First-principles data

r2SCAN meta-GGA run on monoclinic Ag2O4Tb [#15] finished: atomic volume = 12.6 Å3/atom
r2SCAN meta-GGA run on monoclinic AmF7K2 [#15] finished: atomic volume = 14.8 Å3/atom
r2SCAN meta-GGA run on tetragonal MnNNi2Pd [#123] finished: atomic volume = 11.3 Å3/atom
r2SCAN+rVV10 run on orthorhombic CeHgRbSe3 [#63] finished: atomic volume = 30.8 Å3/atom
r2SCAN meta-GGA run on BaAuInAl2 [I4mm] finished: atomic volume = 24.5 Å3/atom
r2SCAN+rVV10 run on monoclinic AmCl6NaRb2 [#12] finished: atomic volume = 29.9 Å3/atom
r2SCAN meta-GGA run on monoclinic Ge2SbSc6Te3 [#12] finished: atomic volume = 24.1 Å3/atom
r2SCAN meta-GGA run on VPt6Ga [P4/mmm] finished: atomic volume = 14.8 Å3/atom